Computed values

According to GGA-PBEsol, a (110) slab of Cd1 S2 Zn1 (about 10 Å thick ({21-30} on the underlying hexagonal axes), with Te for the outermost S) has an average distance from each atom to its closest neighbor of 2.355 Å, a geometric thickness (center to center of the outermost atoms) of 11.11 Å and a substituent–host nearest-neighbor distance in the film of 2.573 Å.
At the r2SCAN meta-GGA level, the (001) facet of Pd1 Rh4 (#71) (13.5 Å film) shows an average distance from each atom to its closest neighbor of 2.613 Å, a film thickness measured between the outermost atomic centers of 11.93 Å and a closest atom–atom distance of 2.582 Å.
According to r2SCAN meta-GGA, the (100) surface of CoPdSi (P4/nmm) (3.5 Å film) has an average distance from each atom to its closest neighbor of 2.346 Å, a film thickness measured between the outermost atomic centers of 1.853 Å and a closest atom–atom distance of 2.325 Å.
At the r2SCAN meta-GGA level, the (10-10) facet of Al1 Ni4 Zn1 Zr2 (#164) (3.5 Å film) shows an average distance from each atom to its closest neighbor of 2.372 Å, a film thickness measured between the outermost atomic centers of 2.083 Å and a closest atom–atom distance of 2.345 Å.